Simulation summary

tungsten nitride W2N (I4_1/amd, #141), randomly distributed H_N substitutional defects, 3.1 per 100 lattice sites, or 9% of the N sites by GGA-PBEsol => typical nearest-neighbour H–H separation 4.78 angstrom, typical distance d(H–N) to the closest N atom 2.92 angstrom, typical distance d(H–W) to the closest W atom 1.98 angstrom, typical nearest-neighbour N–N separation 2.84 angstrom, typical distance d(N–W) to the closest W atom 2.10 angstrom, typical nearest-neighbour W–W separation 2.73 angstrom
tungsten carbide WC (P-6m2, #187), randomly distributed H_C substitutional defects, 5.9 per 100 lattice sites, or 12% of the C sites by GGA-PBEsol => typical nearest-neighbour H–H separation 2.99 angstrom, typical distance d(H–C) to the closest C atom 2.65 angstrom, typical distance d(H–W) to the closest W atom 2.03 angstrom, typical nearest-neighbour C–C separation 2.83 angstrom, typical distance d(C–W) to the closest W atom 2.17 angstrom, typical nearest-neighbour W–W separation 2.82 angstrom
Ir (Fm-3m, #225), random distribution of interstitial hydrogen, 2.9 per 100 lattice sites by GGA-PBEsol => typical nearest-neighbour H–H separation 4.59 angstrom, typical distance d(H–Ir) to the closest Ir atom 1.94 angstrom, typical nearest-neighbour Ir–Ir separation 2.69 angstrom
W (Im-3m, #229), random distribution of interstitial hydrogen, 3.0 per 100 lattice sites by GGA-PBEsol => typical nearest-neighbour H–H separation 4.41 angstrom, typical distance d(H–W) to the closest W atom 1.83 angstrom, typical nearest-neighbour W–W separation 2.71 angstrom
tantalum nitride Ta2N (P-3m1, #164), randomly distributed H_N substitutional defects, 6.1 per 100 lattice sites, or 18% of the N sites by GGA-PBEsol => typical nearest-neighbour H–H separation 2.99 angstrom, typical distance d(H–N) to the closest N atom 3.02 angstrom, typical distance d(H–Ta) to the closest Ta atom 2.13 angstrom, typical nearest-neighbour N–N separation 3.04 angstrom, typical distance d(N–Ta) to the closest Ta atom 2.14 angstrom, typical nearest-neighbour Ta–Ta separation 2.95 angstrom
intermetallic IrAl (Pm-3m, #221), random distribution of interstitial hydrogen, 2.8 per 100 lattice sites by GGA-PBEsol => typical nearest-neighbour H–H separation 5.44 angstrom, typical distance d(H–Al) to the closest Al atom 2.11 angstrom, typical distance d(H–Ir) to the closest Ir atom 1.71 angstrom, typical nearest-neighbour Al–Al separation 2.95 angstrom, typical distance d(Al–Ir) to the closest Ir atom 2.56 angstrom, typical nearest-neighbour Ir–Ir separation 2.96 angstrom
Rh (Fm-3m, #225), random distribution of interstitial hydrogen, 2.9 per 100 lattice sites by GGA-PBEsol => typical nearest-neighbour H–H separation 4.49 angstrom, typical distance d(H–Rh) to the closest Rh atom 1.92 angstrom, typical nearest-neighbour Rh–Rh separation 2.65 angstrom
CuAl2 (I4/mcm), randomly placed interstitial H atoms, 6.2 per 100 lattice sites by GGA-PBEsol => typical nearest-neighbour H–H separation 4.18 angstrom, typical distance d(H–Cu) to the closest Cu atom 3.18 angstrom, typical distance d(H–Al) to the closest Al atom 1.67 angstrom, typical nearest-neighbour Cu–Cu separation 2.45 angstrom, typical distance d(Cu–Al) to the closest Al atom 2.50 angstrom, typical nearest-neighbour Al–Al separation 2.72 angstrom
Al (Fm-3m, #225), random distribution of interstitial hydrogen, 2.9 per 100 lattice sites by GGA-PBEsol => typical nearest-neighbour H–H separation 5.52 angstrom, typical distance d(H–Al) to the closest Al atom 1.86 angstrom, typical nearest-neighbour Al–Al separation 2.82 angstrom
tungsten silicide WSi2 (I4/mmm, #139), random distribution of interstitial hydrogen, 3.2 per 100 lattice sites by GGA-PBEsol => typical nearest-neighbour H–H separation 4.22 angstrom, typical distance d(H–W) to the closest W atom 1.85 angstrom, typical distance d(H–Si) to the closest Si atom 1.80 angstrom, typical nearest-neighbour W–W separation 3.21 angstrom, typical distance d(W–Si) to the closest Si atom 2.58 angstrom, typical nearest-neighbour Si–Si separation 2.58 angstrom